Relaxed structures from a DFT study of Ga on Si's site at the Si core of the Lomer edge dislocation in SiC (F-43m)

They can include metastable forms and reference structures, such as a clean host or a free molecule. Learned potentials proposed many of the starting structures, and made any amorphous part.

The defect in the dipole's cell (C280GaSi279, charge -1), relaxed in r2SCAN:
560
Lattice="15.3561 -15.482 -1.5404 15.3562 15.482 1.5401 0 0 12.3218" pbc="T T T"
Si 15.315 -13.822 0
C 13.916 -12.654 0
C 16.967 -12.726 0
Si 15.747 -9.397 0
Si 18.825 -9.44 0.001
Si 12.738 -9.32 0
Si 9.729 -9.206 0
C 20.432 -8.352 0.001
C 14.277 -8.265 0
C 17.312 -8.302 0.001
C 8.188 -8.195 -0.001
C 11.272 -8.209 -0.001
Si 6.65 -5.157 0.002
Si 9.729 -5.164 0.004
Si 12.736 -5.073 0.001
Si 15.731 -4.988 0
Si 18.821 -4.949 0
Si 21.967 -4.881 0
Si 25.123 -4.881 0
C 8.197 -4.187 0.008
C 5.168 -4.069 0.008
C 11.203 -4.064 0.003
C 14.167 -3.907 0
C 17.216 -3.86 0
C 20.34 -3.791 0
C 26.748 -3.791 0
C 23.544 -3.693 0
Si 7.031 -1.049 0.007
Si 9.331 -1.041 -0.004
Si 4.18 -0.68 -0.004
Si 12.194 -0.679 -0.002
Si 1.128 -0.584 -0.001
Si 15.249 -0.584 0
Si 18.355 -0.516 0
Si 28.734 -0.516 0
Si 21.551 -0.365 0
Si 25.538 -0.365 0
C 15.067 -14.907 1.54
Si 14.074 -11.566 1.54
Si 17.123 -11.633 1.54
C 18.758 -10.559 1.54
C 15.664 -10.49 1.54
C 12.678 -10.376 1.54
Si 8.188 -7.182 1.541
Si 11.275 -7.189 1.541
Si 14.288 -7.197 1.541
Si 17.323 -7.191 1.54
Si 20.435 -7.205 1.54
Si 23.544 -7.21 1.54
C 6.641 -6.179 1.541
C 9.739 -6.183 1.543
C 12.78 -6.121 1.541
C 15.788 -6.081 1.541
C 18.867 -6.074 1.54
C 21.989 -6.035 1.54
Si 8.187 -3.175 1.541
Si 5.253 -3.019 1.54
Si 11.122 -3.017 1.54
Si 14.038 -2.822 1.54
Si 17.095 -2.759 1.54
Si 20.256 -2.667 1.54
Si 26.833 -2.667 1.54
Si 23.545 -2.538 1.54
C 9.604 -2.049 1.541
C 3.929 -1.76 1.54
C 12.446 -1.759 1.54
C 15.465 -1.671 1.54
C 18.559 -1.612 1.54
C 28.529 -1.612 1.54
C 21.772 -1.48 1.54
C 25.317 -1.481 1.54
Si 6.228 1.43 1.536
Si 10.14 1.431 1.538
Si 3.047 1.595 1.539
Si 13.326 1.595 1.54
Si 16.417 1.661 1.54
Si 19.439 1.758 1.54
Si 27.649 1.757 1.54
Si 22.255 2.086 1.54
Si 24.833 2.085 1.54
C 8.189 2.409 1.54
C 4.776 2.658 1.541
C 11.597 2.654 1.54
C 14.763 2.755 1.54
C 17.815 2.828 1.54
C 20.701 3.047 1.54
C 26.386 3.047 1.54
C 23.544 3.322 1.54
Si 6.622 5.942 1.54
Si 9.754 5.942 1.54
Si 12.904 6.038 1.54
Si 15.984 6.084 1.54
Si 18.994 6.164 1.54
Si 22.003 6.277 1.54
C 8.188 7.11 1.54
C 11.3 7.129 1.541
C 14.418 7.176 1.54
C 17.454 7.216 1.54
C 20.461 7.275 1.54
Si 18.995 10.407 1.544
Si 12.913 10.533 1.54
Si 16.002 10.494 1.54
C 14.516 11.621 1.54
C 17.565 11.575 1.54
C 6.772 -2.048 1.554
Si 15.315 -13.822 3.081
C 13.916 -12.654 3.081
C 16.967 -12.726 3.08
Si 15.748 -9.398 3.08
Si 18.825 -9.44 3.079
Si 12.739 -9.322 3.081
Si 9.73 -9.207 3.081
C 20.432 -8.352 3.08
C 14.278 -8.266 3.08
C 17.312 -8.302 3.079
C 8.188 -8.197 3.081
C 11.274 -8.212 3.081
Si 6.65 -5.162 3.081
Si 9.726 -5.164 3.081
Si 12.734 -5.072 3.081
Si 15.73 -4.988 3.081
Si 18.82 -4.948 3.081
Si 21.967 -4.88 3.081
Si 25.123 -4.881 3.081
C 8.19 -4.181 3.081
C 5.176 -4.063 3.081
C 11.198 -4.061 3.081
C 14.165 -3.907 3.081
C 17.215 -3.86 3.081
C 20.34 -3.791 3.081
C 26.749 -3.791 3.081
C 23.544 -3.693 3.081
Si 7.037 -1.042 3.081
Si 9.336 -1.041 3.081
Si 4.179 -0.68 3.081
Si 12.195 -0.679 3.081
Si 1.128 -0.584 3.081
Si 15.248 -0.584 3.081
Si 18.354 -0.516 3.081
Si 28.734 -0.516 3.08
Si 21.55 -0.364 3.081
Si 25.539 -0.364 3.08
C 5.895 0.378 3.08
C 10.479 0.376 3.081
C 2.798 0.514 3.081
C 13.577 0.513 3.08
C 16.665 0.575 3.081
C 19.761 0.672 3.081
C 27.327 0.672 3.08
C 22.725 1.068 3.08
C 24.362 1.068 3.08
Si 8.188 3.572 3.081
Si 4.905 3.759 3.081
Si 11.468 3.758 3.081
Si 14.608 3.848 3.08
Si 17.658 3.917 3.08
Si 20.609 4.101 3.08
Si 26.479 4.1 3.08
Si 23.544 4.288 3.08
C 6.596 4.783 3.081
C 9.78 4.783 3.081
C 12.972 4.92 3.081
C 16.066 4.99 3.08
C 19.054 5.107 3.08
C 22.013 5.269 3.08
C 25.075 5.269 3.08
Si 11.298 8.277 3.081
Si 14.407 8.288 3.081
Si 17.443 8.283 3.082
Si 20.459 8.296 3.081
C 9.743 9.446 3.081
C 12.864 9.406 3.081
C 15.942 9.398 3.081
C 18.949 9.358 3.083
Si 14.638 12.723 3.08
Si 17.694 12.66 3.08
C 16.267 13.811 3.081
C 15.066 -14.908 4.621
Si 14.073 -11.565 4.621
Si 17.122 -11.632 4.621
C 18.754 -10.554 4.617
C 15.663 -10.49 4.62
C 12.678 -10.376 4.621
Si 8.188 -7.182 4.62
Si 11.275 -7.189 4.62
Si 14.288 -7.197 4.62
Si 17.324 -7.192 4.62
Si 20.435 -7.205 4.621
Si 23.544 -7.21 4.621
C 6.641 -6.179 4.62
C 9.739 -6.183 4.618
C 12.781 -6.121 4.62
C 15.788 -6.082 4.62
C 18.867 -6.075 4.621
C 21.989 -6.036 4.621
Si 8.187 -3.175 4.621
Si 5.253 -3.019 4.621
Si 11.122 -3.017 4.621
Si 14.038 -2.822 4.621
Si 17.095 -2.759 4.621
Si 20.256 -2.667 4.621
Si 26.833 -2.667 4.621
Si 23.545 -2.538 4.621
C 6.771 -2.048 4.607
C 9.604 -2.049 4.62
C 3.929 -1.76 4.621
C 12.446 -1.759 4.621
C 15.465 -1.671 4.621
C 18.559 -1.612 4.621
C 28.529 -1.612 4.621
C 21.772 -1.48 4.621
C 25.317 -1.481 4.621
Si 6.228 1.43 4.625
Si 10.14 1.431 4.623
Si 3.047 1.595 4.622
Si 13.326 1.595 4.622
Si 16.417 1.661 4.621
Si 19.439 1.758 4.621
Si 27.649 1.758 4.621
Si 22.255 2.086 4.621
Si 24.833 2.085 4.621
C 8.189 2.409 4.622
C 4.776 2.658 4.62
C 11.597 2.654 4.621
C 14.763 2.755 4.621
C 17.815 2.828 4.621
C 20.701 3.048 4.621
C 26.387 3.047 4.621
C 23.544 3.322 4.621
Si 6.622 5.942 4.621
Si 9.754 5.942 4.621
Si 12.904 6.038 4.621
Si 15.983 6.082 4.621
Si 18.993 6.162 4.621
Si 22.002 6.276 4.621
C 8.188 7.11 4.621
C 11.3 7.129 4.621
C 14.417 7.176 4.621
C 17.452 7.213 4.621
C 20.46 7.272 4.621
Si 18.997 10.408 4.621
Si 12.913 10.533 4.621
Si 16.002 10.493 4.621
C 14.516 11.621 4.621
C 17.566 11.574 4.621
Si 15.312 -13.822 6.162
C 13.913 -12.654 6.161
C 16.962 -12.724 6.16
Si 15.746 -9.397 6.161
Si 18.825 -9.442 6.16
Si 12.737 -9.32 6.161
Si 9.729 -9.206 6.162
C 20.431 -8.353 6.161
C 14.277 -8.265 6.161
C 17.312 -8.303 6.161
C 8.188 -8.195 6.162
C 11.272 -8.209 6.162
Si 6.65 -5.157 6.16
Si 9.729 -5.164 6.158
Si 12.736 -5.073 6.16
Si 15.731 -4.989 6.161
Si 18.82 -4.949 6.161
Si 21.967 -4.881 6.161
Si 25.123 -4.881 6.161
C 8.197 -4.187 6.154
C 5.168 -4.069 6.154
C 11.203 -4.064 6.158
C 14.167 -3.907 6.161
C 17.216 -3.861 6.161
C 20.34 -3.791 6.161
C 26.748 -3.792 6.161
C 23.544 -3.693 6.161
Si 7.031 -1.05 6.155
Si 9.331 -1.041 6.165
Si 4.179 -0.68 6.165
Si 12.194 -0.679 6.163
Si 1.127 -0.584 6.162
Si 15.249 -0.584 6.162
Si 18.355 -0.516 6.161
Si 28.734 -0.516 6.161
Si 21.551 -0.364 6.161
Si 25.538 -0.364 6.161
C 5.89 0.375 6.16
C 10.48 0.374 6.162
C 2.796 0.513 6.161
C 13.578 0.512 6.161
C 16.665 0.575 6.161
C 19.762 0.672 6.161
C 27.326 0.672 6.161
C 22.725 1.068 6.161
C 24.362 1.068 6.161
Si 8.188 3.57 6.165
Si 4.9 3.766 6.158
Si 11.469 3.758 6.162
Si 14.608 3.848 6.162
Si 17.658 3.917 6.161
Si 20.609 4.101 6.161
Si 26.478 4.1 6.161
Si 23.544 4.288 6.161
C 6.595 4.784 6.16
C 9.781 4.783 6.161
C 12.973 4.92 6.161
C 16.067 4.99 6.161
C 19.054 5.107 6.161
C 22.013 5.269 6.161
C 25.074 5.269 6.161
Si 11.298 8.277 6.161
Si 14.407 8.288 6.161
Si 17.443 8.283 6.16
Si 20.459 8.296 6.161
C 9.743 9.446 6.161
C 12.864 9.406 6.161
C 15.942 9.398 6.161
C 18.949 9.358 6.159
Si 14.638 12.723 6.161
Si 17.694 12.66 6.162
C 16.267 13.811 6.161
C 6.766 -2.087 7.626
C 15.059 -14.908 7.701
Si 14.072 -11.565 7.701
Si 17.12 -11.633 7.701
C 18.754 -10.556 7.701
C 15.662 -10.489 7.701
C 12.677 -10.375 7.702
Si 8.187 -7.178 7.702
Si 11.272 -7.185 7.702
Si 14.287 -7.196 7.701
Si 17.324 -7.192 7.701
Si 20.434 -7.205 7.701
Si 23.544 -7.21 7.701
C 6.641 -6.173 7.702
C 9.736 -6.176 7.702
C 12.78 -6.119 7.701
C 15.788 -6.082 7.701
C 18.867 -6.075 7.701
C 21.989 -6.036 7.701
Si 8.181 -3.166 7.693
Si 5.256 -3.013 7.695
Si 11.125 -3.018 7.699
Si 14.04 -2.821 7.701
Si 17.096 -2.759 7.701
Si 20.257 -2.667 7.701
Si 26.833 -2.667 7.701
Si 23.545 -2.538 7.701
C 9.613 -2.054 7.696
C 3.927 -1.756 7.704
C 12.451 -1.76 7.701
C 15.468 -1.672 7.701
C 18.561 -1.612 7.701
C 28.527 -1.613 7.701
C 21.772 -1.48 7.701
C 25.316 -1.481 7.701
Si 6.198 1.43 7.713
Si 10.145 1.429 7.707
Si 3.042 1.596 7.704
Si 13.33 1.595 7.703
Si 16.419 1.661 7.702
Si 19.439 1.758 7.701
Si 27.648 1.758 7.701
Si 22.255 2.086 7.701
Si 24.832 2.085 7.701
C 8.193 2.412 7.704
C 4.761 2.674 7.69
C 11.601 2.655 7.701
C 14.766 2.755 7.701
C 17.817 2.828 7.701
C 20.701 3.048 7.701
C 26.386 3.047 7.701
C 23.544 3.322 7.701
Si 6.621 5.941 7.702
Si 9.755 5.942 7.702
Si 12.905 6.038 7.701
Si 15.984 6.084 7.702
Si 18.994 6.164 7.702
Si 22.003 6.277 7.702
C 8.188 7.11 7.701
C 11.301 7.129 7.701
C 14.418 7.176 7.701
C 17.454 7.216 7.702
C 20.461 7.275 7.702
Si 18.995 10.407 7.698
Si 12.913 10.533 7.701
Si 16.002 10.494 7.702
C 14.516 11.621 7.701
C 17.565 11.575 7.702
Si 15.312 -13.822 9.241
C 13.913 -12.654 9.242
C 16.961 -12.724 9.242
Si 15.746 -9.397 9.242
Si 18.825 -9.442 9.242
Si 12.737 -9.319 9.242
Si 9.728 -9.205 9.242
C 20.431 -8.353 9.242
C 14.277 -8.265 9.242
C 17.312 -8.303 9.242
C 8.188 -8.194 9.242
C 11.271 -8.208 9.242
Si 9.722 -5.153 9.242
Si 6.65 -5.149 9.242
Si 12.734 -5.071 9.241
Si 15.731 -4.988 9.241
Si 18.82 -4.949 9.241
Si 21.967 -4.881 9.241
Si 25.123 -4.881 9.241
C 8.188 -4.169 9.242
C 5.176 -4.056 9.242
C 11.201 -4.06 9.242
C 14.167 -3.907 9.241
C 17.216 -3.861 9.241
C 20.34 -3.791 9.241
C 26.748 -3.791 9.241
C 23.544 -3.693 9.241
Ga 7.076 -0.981 9.242
Si 9.359 -1.036 9.242
Si 4.192 -0.66 9.242
Si 12.203 -0.675 9.242
Si 1.125 -0.581 9.242
Si 15.253 -0.583 9.241
Si 18.356 -0.516 9.241
Si 28.732 -0.515 9.241
Si 21.551 -0.364 9.241
Si 25.538 -0.365 9.241
C 5.8 0.449 9.242
C 10.518 0.374 9.242
C 2.78 0.51 9.242
C 13.59 0.511 9.242
C 16.67 0.574 9.242
C 19.763 0.672 9.242
C 27.324 0.671 9.241
C 22.725 1.068 9.241
C 24.362 1.068 9.241
Si 8.189 3.57 9.242
Si 4.899 3.761 9.242
Si 11.47 3.758 9.242
Si 14.609 3.848 9.242
Si 17.659 3.917 9.242
Si 20.61 4.101 9.242
Si 26.478 4.1 9.242
Si 23.544 4.289 9.242
C 6.594 4.782 9.242
C 9.782 4.784 9.242
C 12.974 4.921 9.242
C 16.068 4.991 9.242
C 19.054 5.107 9.242
C 22.014 5.27 9.242
C 25.074 5.269 9.242
Si 11.298 8.277 9.242
Si 14.408 8.289 9.242
Si 17.445 8.287 9.242
Si 20.46 8.3 9.242
C 9.743 9.446 9.242
C 12.865 9.407 9.241
C 15.943 9.399 9.242
C 18.952 9.363 9.242
Si 14.638 12.724 9.242
Si 17.697 12.665 9.243
C 16.264 13.81 9.242
C 15.066 -14.908 10.782
Si 14.073 -11.565 10.781
Si 17.121 -11.632 10.782
C 18.754 -10.554 10.786
C 15.662 -10.489 10.782
C 12.677 -10.375 10.782
Si 8.187 -7.178 10.781
Si 11.272 -7.185 10.781
Si 14.287 -7.196 10.782
Si 17.324 -7.192 10.782
Si 20.435 -7.205 10.782
Si 23.544 -7.21 10.781
C 6.641 -6.173 10.781
C 9.736 -6.176 10.781
C 12.78 -6.119 10.782
C 15.788 -6.082 10.782
C 18.867 -6.075 10.782
C 21.989 -6.036 10.782
Si 8.181 -3.166 10.79
Si 5.256 -3.013 10.789
Si 11.125 -3.018 10.784
Si 14.04 -2.821 10.782
Si 17.096 -2.759 10.782
Si 20.257 -2.667 10.782
Si 26.833 -2.667 10.782
Si 23.545 -2.538 10.782
C 9.613 -2.054 10.787
C 3.927 -1.756 10.78
C 12.451 -1.76 10.782
C 15.468 -1.672 10.782
C 18.561 -1.612 10.782
C 28.527 -1.613 10.782
C 21.772 -1.48 10.782
C 25.317 -1.481 10.782
Si 6.199 1.431 10.77
Si 10.145 1.429 10.776
Si 3.042 1.596 10.779
Si 13.33 1.595 10.78
Si 16.419 1.661 10.781
Si 19.439 1.758 10.782
Si 27.648 1.758 10.781
Si 22.255 2.086 10.782
Si 24.832 2.085 10.782
C 8.193 2.412 10.779
C 4.761 2.674 10.794
C 11.601 2.655 10.782
C 14.766 2.755 10.782
C 17.817 2.828 10.782
C 20.701 3.048 10.782
C 26.385 3.047 10.782
C 23.544 3.322 10.782
Si 6.621 5.941 10.781
Si 9.755 5.942 10.781
Si 12.905 6.038 10.782
Si 15.985 6.084 10.782
Si 18.995 6.164 10.782
Si 22.003 6.278 10.782
C 8.188 7.11 10.782
C 11.301 7.129 10.782
C 14.418 7.177 10.782
C 17.454 7.216 10.782
C 20.461 7.275 10.782
Si 19.001 10.415 10.782
Si 12.913 10.533 10.782
Si 16.003 10.495 10.782
C 14.516 11.621 10.782
C 17.566 11.576 10.782
C 6.766 -2.087 10.858
C 5.89 0.375 12.323
C 10.48 0.374 12.322
C 2.796 0.513 12.322
C 13.578 0.512 12.322
C 16.665 0.574 12.322
C 19.762 0.672 12.322
C 27.326 0.672 12.322
C 22.725 1.068 12.322
C 24.362 1.068 12.322
Si 8.188 3.571 12.318
Si 4.9 3.766 12.325
Si 11.469 3.758 12.321
Si 14.609 3.848 12.322
Si 17.658 3.917 12.322
Si 20.609 4.101 12.322
Si 26.478 4.1 12.322
Si 23.544 4.289 12.322
C 6.595 4.784 12.323
C 9.781 4.783 12.322
C 12.973 4.921 12.322
C 16.067 4.991 12.322
C 19.054 5.107 12.322
C 22.014 5.269 12.322
C 25.074 5.269 12.322
Si 11.298 8.277 12.322
Si 14.408 8.289 12.322
Si 17.445 8.287 12.322
Si 20.46 8.3 12.322
C 9.743 9.446 12.322
C 12.865 9.407 12.322
C 15.943 9.399 12.322
C 18.952 9.363 12.322
Si 14.638 12.724 12.322
Si 17.697 12.665 12.32
C 16.264 13.81 12.322
